First-principles data

compound; symmetry; system; method; result
WMoC; Pnc2; +1% uniaxial strain along [100]; r2SCAN meta-GGA; "longest distance from W to its first shell of neighbours 2.129 Å; mean transverse strain -0.282 %"
PdNiSi; Amm2; -; DFT (PBEsol); "lattice constant a 3.191 Å; lattice constant b 11.21 Å; lattice constant c 6.299 Å; density 8.543 g/cm³; mean distance to the nearest neighbour 2.339 Å"
Mg3S2Se; P-3m1; +2% biaxial strain in the (11-20) plane; GW (G0W0@PBE); calculated band gap 2.99 eV
YRe2SiC; Cmcm; +1% biaxial strain in the (001) plane; DFT (PBE); volume 15.8 Å³ per atom